Calculated properties

When a Si atom (in H2ISi; bonded to 2 H and I, and to O of the surface) of the adsorbed product of the step O-H* + SiH2I2 → O-SiH2I* + HI on (101) face of alpha-cristobalite SiO2 carrying 4.9 hydroxyls per square nanometre as single silanols (0.61 nm⁻² coverage) is calculated with HSE06 ΔSCF on r2SCAN+rVV10 geometries (remark: not checked against measurements; the product may have lower forms), the Si 2p3/2 BE shift relative to gas-phase SiH2I2 (Si bonded to 2 H and 2 I) is -0.18 eV.